First-principles data

[HSE06] Sc2V2AsP3O16 in Cm (remark: doubtful: it includes the strain energy of another functional's geometry): energy of mixing from ScVP2O8 and ScVAs2O8 in the C2/m structure = 6.016 meV/atom